Calculated properties

- BeCO₃·H₂O (space group P1), wavelength: 1064: at 1064 nm, r2SCAN carried to HSE06's gap by Miller's rule largest effective nonlinear optical coefficient d_eff under phase matching at 1064 nm 1.50 pm/V, nonlinear optical figure of merit d²/n³ for phase matching at 1064 nm 0.59 pm²/V², powder SHG coefficient at 1064 nm 1.04 pm/V, max. d_SHG (all polarizations parallel, λ = 1064 nm) 1.79 pm/V
- CaZn(SCN)₄ (space group C2), wavelength: 1064: at 1064 nm, r2SCAN carried to HSE06's gap by Miller's rule largest effective nonlinear optical coefficient d_eff under phase matching at 1064 nm 1.22 pm/V, nonlinear optical figure of merit d²/n³ for phase matching at 1064 nm 0.32 pm²/V², powder SHG coefficient at 1064 nm 2.33 pm/V, max. d_SHG (all polarizations parallel, λ = 1064 nm) 3.61 pm/V
- KTiO(BO₃) (space group P3), wavelength: 1064: at 1064 nm, r2SCAN carried to HSE06's gap by Miller's rule largest effective nonlinear optical coefficient d_eff under phase matching at 1064 nm 5.69 pm/V, nonlinear optical figure of merit d²/n³ for phase matching at 1064 nm 5.75 pm²/V², powder SHG coefficient at 1064 nm 8.79 pm/V, max. d_SHG (all polarizations parallel, λ = 1064 nm) 15.49 pm/V
- PbTiO₃ (space group R3m), wavelength: 1064: at 1064 nm, r2SCAN carried to HSE06's gap by Miller's rule largest effective nonlinear optical coefficient d_eff under phase matching at 1064 nm 8.16 pm/V, nonlinear optical figure of merit d²/n³ for phase matching at 1064 nm 4.10 pm²/V², powder SHG coefficient at 1064 nm 13.34 pm/V, max. d_SHG (all polarizations parallel, λ = 1064 nm) 22.87 pm/V
- Li₃BeTeCl₃ (space group R3m), wavelength: 1064: at 1064 nm, r2SCAN carried to HSE06's gap by Miller's rule largest effective nonlinear optical coefficient d_eff under phase matching at 1064 nm 0.42 pm/V, nonlinear optical figure of merit d²/n³ for phase matching at 1064 nm 0.028 pm²/V², powder SHG coefficient at 1064 nm 3.99 pm/V, max. d_SHG (all polarizations parallel, λ = 1064 nm) 5.13 pm/V
- Bi₄Ti₂SnO₁₂ (space group R3), wavelength: 1064: at 1064 nm, r2SCAN carried to HSE06's gap by Miller's rule largest effective nonlinear optical coefficient d_eff under phase matching at 1064 nm 6.55 pm/V, nonlinear optical figure of merit d²/n³ for phase matching at 1064 nm 3.09 pm²/V², powder SHG coefficient at 1064 nm 7.33 pm/V, max. d_SHG (all polarizations parallel, λ = 1064 nm) 9.99 pm/V
- CaZn(SeCN)₄ (space group P1), wavelength: 1064: at 1064 nm, r2SCAN carried to HSE06's gap by Miller's rule largest effective nonlinear optical coefficient d_eff under phase matching at 1064 nm 1.44 pm/V, nonlinear optical figure of merit d²/n³ for phase matching at 1064 nm 0.47 pm²/V², powder SHG coefficient at 1064 nm 1.20 pm/V, max. d_SHG (all polarizations parallel, λ = 1064 nm) 2.31 pm/V
- ZnIBr (space group I2₁2₁2₁), wavelength: 1064: at 1064 nm, r2SCAN carried to HSE06's gap by Miller's rule largest effective nonlinear optical coefficient d_eff under phase matching at 1064 nm 0.00 pm/V, nonlinear optical figure of merit d²/n³ for phase matching at 1064 nm 0.00 pm²/V², powder SHG coefficient at 1064 nm 5.05 pm/V, max. d_SHG (all polarizations parallel, λ = 1064 nm) 6.90 pm/V
- Ca₂BeSi₃N₆ (space group P1), wavelength: 1064: at 1064 nm, PBE carried to HSE06's gap by Miller's rule largest effective nonlinear optical coefficient d_eff under phase matching at 1064 nm 1.96 pm/V, nonlinear optical figure of merit d²/n³ for phase matching at 1064 nm 0.405 pm²/V², powder SHG coefficient at 1064 nm 1.95 pm/V, max. d_SHG (all polarizations parallel, λ = 1064 nm) 3.10 pm/V